DFT results

formula; system; functional; remark; result
H₃PO₄-induced splitting of the Si–N bond in a water-solvated silicon nitride cluster (Si(NH₂)₃-NHSiH₃); explicit solvation by 3 further H2O, 1 mol dm⁻³ etchant, by an associative mechanism; LC-ωPBE-D3(BJ)/SMD//B3LYP-D4; this method missed its lab check; "relative free energy ΔG of the adduct INT3 at 25 °C with the separated reactants as reference -39.9 kJ/mol; ΔG(isolated reactants → TS4 with 2 H transfers) at 25 °C -29.4 kJ/mol; Gibbs free energy change from the separated reactants to the fourth intermediate (an adduct) at 25 °C -55.7 kJ/mol; relative Gibbs energy of transition state 5 (Si–N scission, 25 °C, separated reactants = 0) -29.4 kJ/mol; ΔG(separated reactants → product complex) at 25 °C -99.8 kJ/mol"
HfO₂ in the polar orthorhombic Pca2_1 structure with Y replacing 6.25% of the cations and O vacancies on 1.56% (compensating) and 3.12% (uncompensated) of the O sites; zero external stress, single Hf₃₀Y₂O₆₁ SQS cell, concerted ferroelectric switching by O migration across the cation layers via Pbcm; r²SCAN+rVV10; an electronic state is unsure; "mean anion shift relative to the cation sublattice 0.710 Å; anion effective charge Z_eff averaged over its displacement -2.04 e"
bare Ru(0001) surface; "C atom (in CH3Al; bonded to 3 H and Al) of reacted AlMe2Cl (split into CH3Al (on Ru), CH3 (on Ru) and Cl (on Ru)), coverage = 0.99/nm2"; r²SCAN on r²SCAN+rVV10 geometries; other products may be lower; "net Bader charge of the carbon atom in the ground state -0.76 e; net Bader charge of the core-ionized carbon atom, core-hole charge included -1.37 e; adsorbate Bader electron gain in the core-hole state (overstates charge transfer) 0.81"
vitreous HfO₂; reaction Hf-O + NH3 → Hf-NH2 + H-O of one molecule with one Hf-O bond, in the product state for one representative 2.04 Å Hf–O bond, attacked Hf initially coordinated by 6 O, leaving O by 3 Hf at 103° and 140° to that bond; r²SCAN+rVV10; "a learned potential made the glass; other bonds change too; the attacked bond doesn't fully break"; "net atomic charge on the attacked Hf (Bader) 2.60 e; Bader charge of the leaving oxygen -1.36 e; Bader charge of the molecule-derived N -1.48 e; QTAIM charge of the transferred H atom 0.63 e"
the gas-phase reaction Zn(C2H5)(hfac) → Zn(C2H5) + hfac; hfac: hexafluoroacetylacetonate; a collision-limit estimate on PBE0-D3(BJ) with Lindemann falloff; not checked against measurements; log10(k_max / s⁻¹) at 300 °C in 100 Pa N₂, with k_max an upper bound on the rate constant -17.8
amorphous SiO₂ surface with an OH density of 4.1 nm⁻²; "(2,4-dimethylpentadienyl)(ethylcyclopentadienyl)ruthenium adsorbed on a full inhibitor layer of (dimethylamino)trimethylsilane (bound by SiMe3(NMe2) + H* → SiC3H9* + C2H7N; 2.8 per nm²), at a gas pressure of 10 Pa, in a 1.45 nm² simulation cell"; transition-state theory on rev-vdW-DF2//r²SCAN+rVV10; "not checked against measurements; one patch of a glass that a learned potential made; the slab has a lower form; with estimated vibrations"; log10 of the equilibrium fractional coverage by the intact molecule at 250 °C, ignoring reactions -11.3
gas-phase reaction e + GaCl₃(AsH₃) → GaCl₂(AsH₃) + Cl⁺ + 2e; -; B2GP-PLYP-D3(BJ)//ωB97X-D3(BJ); not checked against measurements; thermochemical threshold at 0 K 17.21 eV
amorphous 1:4:1 indium-gallium-zinc oxide; Ga atom (bonded to 4 O at 1.85 to 1.89 Å), defect-free quenched configuration #2; HSE06 on r²SCAN geometries; "such values missed their lab check; a learned potential made the glass"; ⁷¹Ga quadrupole coupling constant (C_Q) -8.2 MHz
the reaction CH3C(CH2)CH3* → CH3C(CH2)CH2* + H* on N-terminated ε-TaN(10-11); -; rev-vdW-DF2; -; "C-H separation at the saddle point for the dissociating bond 1.60 Å; ν_imag of the transition state (magnitude, slab frozen) 986 1/cm; Bader charge on the adsorbate in the transition state (net) -0.89 e; zero-point energy correction to the forward activation energy -0.11 eV"
amorphous HfF4; reaction Hf* + F* + Si(CH3)3(OCH3)(g) → Hf(OCH3)* + SiF(CH3)3(g) at a top Hf atom (originally bonded to 6 F), 1.39 nm² cell; rev-vdW-DF2//r²SCAN+rVV10; "not checked against measurements; one site of one small amorphous model"; ligand-uptake reaction energy -0.50 eV
gas-phase reaction Al(CH3CH(CH2)CH3)2(MeCp) → Al(CH3CH(CH2)CH3)(CH3CHCH2)(MeCp) + CH3; -; ωB97M(2)//PBE0-D3(BJ); not checked against measurements; ΔrH(298 K) 343.8 kJ/mol
clean TiN (100) facet; "reaction Hf(NMe2)4 → C8H23HfN4* + H* (by C-H scission, on the surface's metal atoms; Hf(NMe2)4 = tetrakis(dimethylamido)hafnium), 1.16 nm² supercell"; rev-vdW-DF2//r²SCAN+rVV10; "r2SCAN+rVV10 missed its lab check on barriers; crowded by its periodic images"; "activation barrier relative to the adsorbed state 1.01 eV; apparent activation energy relative to the separated reactants -1.50 eV"